Relaxed structures from a DFT study of vanadium (V, which isn't a vacancy) on Si's site next to a vacancy of C in SiC (P63mc); 4H polytype, on the hexagonal site of C and the hexagonal site of Si

They can include metastable forms, forms that only their symmetry keeps from distorting, and reference structures, such as a clean host or a free molecule. Many lattices were held, and may come from another functional. Learned potentials proposed many of the starting structures, and made any amorphous part.

A supercell with the defect (79 C, 79 Si and 1 V atoms, net moment 1 μB), relaxed in HSE06:
159
Lattice="-6.1558 10.6622 0 7.6948 -2.6655 -10.0772 -12.3116 -5.3311 0" pbc="T T T"
Si -6.156 -0.002 -10.074
Si 6.156 -0.001 -10.075
Si -7.696 2.667 -10.074
Si -3.079 -5.316 -10.036
Si -4.605 -2.675 -10.035
Si -1.546 -2.67 -10.033
C -6.161 -5.334 -8.186
C -7.707 -2.665 -8.187
C 1.561 -2.664 -8.194
C 4.623 -2.668 -8.194
C -9.234 0.004 -8.19
C -6.157 0.009 -8.183
C -3.074 0.006 -8.189
C 0.011 0.019 -8.194
C 3.078 0.003 -8.19
C -10.777 2.657 -8.19
C -7.689 2.663 -8.183
C -4.614 2.668 -8.188
C -1.538 2.669 -8.193
C 1.538 2.674 -8.194
C -6.148 5.332 -8.189
C -3.073 5.331 -8.192
C -0.001 5.329 -8.195
C -3.08 -5.354 -8.146
C -4.641 -2.655 -8.145
C -1.494 -2.64 -8.146
Si -4.622 -6.227 -7.56
Si -6.168 -3.554 -7.559
Si 0.022 -3.547 -7.563
Si -7.696 -0.888 -7.561
Si -4.616 -0.889 -7.564
Si -1.523 -0.873 -7.562
Si 1.54 -0.886 -7.564
Si 4.613 -0.892 -7.562
Si -9.234 1.78 -7.561
Si -6.154 1.779 -7.561
Si -3.077 1.778 -7.562
Si 0.003 1.787 -7.561
Si 3.07 1.779 -7.561
Si -7.695 4.447 -7.565
Si -4.614 4.443 -7.562
Si -1.538 4.442 -7.561
Si 1.539 4.446 -7.561
Si -3.068 7.107 -7.562
Si 0 7.103 -7.561
V -3.061 -3.544 -7.186
C -7.712 -6.231 -5.663
C -9.248 -3.554 -5.662
C -6.202 -3.576 -5.661
C -10.772 -0.884 -5.662
C -7.697 -0.891 -5.661
C -4.594 -0.913 -5.666
C 1.538 -0.887 -5.666
C -1.521 -0.849 -5.671
C -12.316 1.767 -5.662
C -9.236 1.781 -5.661
C -6.154 1.779 -5.663
C -3.081 1.776 -5.664
C 0.002 1.789 -5.664
C -10.813 4.42 -5.662
C -4.618 4.44 -5.664
C -1.541 4.44 -5.663
C -7.704 4.478 -5.666
C -6.108 7.103 -5.671
C -3.067 7.103 -5.665
Si -4.664 -2.712 -5.059
Si -1.509 -2.653 -5.132
Si -9.293 5.316 -5.054
Si -6.187 -5.347 -5.035
Si -10.777 -2.658 -5.034
Si -7.719 -2.665 -5.033
Si -9.235 0.003 -5.035
Si -6.16 -0.009 -5.033
Si -3.066 0.002 -5.04
Si 0.012 0.016 -5.039
Si 3.07 0.001 -5.039
Si -10.783 2.648 -5.032
Si -7.705 2.669 -5.033
Si -4.613 2.667 -5.039
Si -1.539 2.666 -5.038
Si -6.145 5.342 -5.04
Si -3.076 5.33 -5.039
Si -0.002 5.327 -5.034
Si -4.595 8.001 -5.04
Si -1.539 7.989 -5.037
C -4.61 -2.683 -3.175
C -3.077 -0.001 -3.154
C -4.617 2.665 -3.151
C -9.244 5.346 -3.172
C -6.155 5.332 -3.154
C -7.706 7.989 -3.205
C -4.613 7.997 -3.153
C -9.237 -5.33 -3.147
C -10.773 -2.663 -3.142
C -7.701 -2.665 -3.145
C -12.311 -0.002 -3.143
C -9.235 0 -3.144
C -6.155 -0.002 -3.149
C 0.003 0.004 -3.15
C -13.852 2.661 -3.145
C -10.776 2.661 -3.144
C -7.696 2.668 -3.149
C -1.538 2.666 -3.147
C -12.32 5.326 -3.147
C -3.076 5.33 -3.148
Si -10.772 -4.437 -2.508
Si -7.7 -4.444 -2.515
Si -12.31 -1.776 -2.506
Si -9.238 -1.774 -2.503
Si -6.158 -1.78 -2.529
Si -3.072 -1.782 -2.543
Si -13.847 0.885 -2.509
Si -10.773 0.883 -2.503
Si -7.698 0.887 -2.511
Si -4.613 0.889 -2.522
Si -1.537 0.889 -2.52
Si -12.316 3.55 -2.514
Si -15.389 3.555 -2.516
Si -9.237 3.554 -2.528
Si -6.153 3.557 -2.522
Si -3.076 3.554 -2.518
Si -10.783 6.214 -2.519
Si -7.694 6.227 -2.542
Si -4.614 6.221 -2.521
Si -6.16 8.883 -2.543
C -10.771 -4.434 -0.611
C -12.309 -1.776 -0.608
C -9.234 -1.774 -0.605
C -6.15 -1.779 -0.632
C -13.842 0.885 -0.61
C -10.77 0.886 -0.605
C -7.697 0.887 -0.616
C -4.613 0.89 -0.628
C -1.537 0.889 -0.625
C -15.388 3.556 -0.621
C -12.311 3.554 -0.62
C -9.232 3.559 -0.631
C -6.152 3.557 -0.628
C -3.075 3.555 -0.623
C -13.85 6.22 -0.621
C -10.773 6.219 -0.628
C -7.696 6.222 -0.64
C -4.614 6.221 -0.626
C -9.232 8.882 -0.641
C -6.159 8.883 -0.639
Si -7.694 -2.665 0
Si -15.388 0 0.001
Si -6.152 0.001 -0.005
Si -3.076 -0.003 -0.008
Si 0 -0.001 -0.004
Si -10.772 2.665 0.001
Si -7.692 2.668 -0.004
Si -4.615 2.667 -0.004
Si -12.313 5.33 -0.001
Si -9.233 5.333 -0.007
Si -6.156 5.334 -0.008
Si -10.77 7.996 -0.007
Si -7.695 7.996 -0.011
Si -4.619 7.997 -0.007

A supercell with the defect (79 C, 79 Si and 1 V atoms, net moment 3 μB), relaxed in HSE06:
159
Lattice="-6.1558 10.6622 0 7.6948 -2.6655 -10.0772 -12.3116 -5.3311 0" pbc="T T T"
Si -3.078 -5.326 -10.063
C -6.168 -5.327 -8.198
C -7.699 -2.664 -8.189
C -4.62 -2.663 -8.173
C -1.533 -2.662 -8.176
C 1.543 -2.664 -8.191
C 4.618 -2.664 -8.189
C -9.234 0.003 -8.187
C -6.155 -0.002 -8.187
C -3.077 0.001 -8.191
C -0.002 0.002 -8.192
C 3.073 0.002 -8.19
C -10.774 2.661 -8.195
C -7.692 2.659 -8.195
C -4.616 2.665 -8.187
C -1.539 2.666 -8.192
C 1.537 2.667 -8.188
C -6.143 5.334 -8.199
C -3.072 5.333 -8.19
C 0.001 5.332 -8.189
C -3.077 -5.334 -8.122
Si -6.172 -3.561 -7.56
Si 0.015 -3.562 -7.562
Si -3.076 -3.532 -7.595
Si -7.698 -0.887 -7.558
Si -4.618 -0.881 -7.56
Si -1.539 -0.88 -7.562
Si 1.536 -0.887 -7.561
Si 4.607 -0.889 -7.554
Si -9.234 1.781 -7.555
Si -6.154 1.775 -7.555
Si -3.076 1.779 -7.56
Si -0.003 1.778 -7.562
Si 3.071 1.777 -7.558
Si -4.607 4.441 -7.555
Si -1.536 4.442 -7.56
Si 1.537 4.444 -7.558
Si -3.074 7.107 -7.559
Si 0 7.106 -7.553
Si -4.659 -6.237 -7.544
Si -7.654 4.422 -7.546
C -7.725 -6.22 -5.659
C -9.248 -3.556 -5.662
C -6.195 -3.565 -5.668
C -10.773 -0.891 -5.661
C -7.7 -0.888 -5.662
C -4.605 -0.922 -5.665
C -1.554 -0.923 -5.666
C 1.528 -0.891 -5.664
C -12.311 1.771 -5.66
C -9.235 1.785 -5.662
C -6.148 1.759 -5.662
C -3.076 1.762 -5.662
C -0.009 1.765 -5.663
C -10.865 4.423 -5.696
C -7.605 4.411 -5.695
C -4.588 4.437 -5.661
C -1.531 4.436 -5.662
C -6.124 7.093 -5.671
C -3.07 7.104 -5.663
V -9.229 5.622 -5.33
Si -6.175 -5.345 -5.036
Si -7.719 -2.659 -5.035
Si -4.668 -2.695 -5.026
Si -1.489 -2.692 -5.03
Si -12.309 0.001 -5.038
Si -9.237 0.01 -5.04
Si -6.158 -0.011 -5.036
Si -3.079 -0.012 -5.035
Si -0.002 -0.01 -5.037
Si 3.064 0 -5.037
Si -13.847 2.666 -5.04
Si -10.772 2.689 -5.04
Si -7.691 2.68 -5.04
Si -4.613 2.66 -5.042
Si -1.541 2.661 -5.039
Si 1.531 2.665 -5.039
Si -6.136 5.311 -5.036
Si -3.064 5.327 -5.038
Si -4.598 7.998 -5.038
C -10.772 2.674 -3.151
C -7.694 2.671 -3.152
C -4.615 2.664 -3.151
C -9.233 5.367 -3.165
C -7.697 7.994 -3.152
C -4.614 7.997 -3.15
C -9.24 -5.329 -3.144
C -10.776 -2.664 -3.146
C -7.701 -2.663 -3.146
C -4.617 -2.667 -3.149
C -12.309 0.001 -3.144
C -9.235 0.003 -3.147
C -6.157 0.001 -3.149
C -3.079 -0.003 -3.15
C -0.002 0 -3.147
C -13.85 2.666 -3.148
C -1.538 2.665 -3.147
C -12.319 5.334 -3.149
C -6.149 5.332 -3.149
C -3.073 5.332 -3.147
Si -9.232 3.6 -2.561
Si -10.774 -4.437 -2.514
Si -7.694 -4.443 -2.519
Si -12.31 -1.775 -2.516
Si -9.238 -1.773 -2.516
Si -6.161 -1.772 -2.522
Si -3.078 -1.778 -2.522
Si -13.847 0.89 -2.519
Si -10.77 0.901 -2.523
Si -7.697 0.9 -2.523
Si -4.617 0.89 -2.521
Si -1.54 0.889 -2.519
Si -15.387 3.555 -2.519
Si -12.309 3.56 -2.522
Si -6.156 3.558 -2.524
Si -3.079 3.556 -2.522
Si -10.754 6.206 -2.536
Si -7.711 6.205 -2.536
Si -4.615 6.218 -2.52
Si -6.15 8.886 -2.521
C -10.773 -4.436 -0.609
C -12.309 -1.777 -0.611
C -9.236 -1.776 -0.612
C -6.153 -1.774 -0.627
C -13.848 0.889 -0.617
C -10.771 0.892 -0.621
C -7.694 0.891 -0.622
C -4.615 0.89 -0.625
C -1.539 0.889 -0.625
C -15.388 3.554 -0.623
C -12.311 3.557 -0.624
C -9.233 3.561 -0.639
C -6.155 3.556 -0.625
C -3.079 3.557 -0.627
C -13.851 6.221 -0.623
C -10.778 6.224 -0.625
C -7.687 6.224 -0.625
C -4.614 6.222 -0.623
C -9.231 8.884 -0.627
C -6.153 8.886 -0.627
Si -7.688 -2.666 -0.005
Si -12.309 0.002 -0.006
Si -9.234 0.003 -0.008
Si -6.154 0.001 -0.005
Si -3.078 -0.002 -0.002
Si -0.003 -0.002 0
Si -13.848 2.668 -0.001
Si -10.767 2.675 -0.011
Si -7.7 2.673 -0.011
Si -4.62 2.667 -0.004
Si -1.547 2.665 -0.004
Si -15.387 5.329 -0.001
Si -12.309 5.334 -0.003
Si -9.234 5.336 -0.014
Si -6.158 5.334 -0.004
Si -3.081 5.331 -0.003
Si -10.772 7.993 -0.004
Si -7.693 7.993 -0.004
Si -4.616 7.996 -0.001
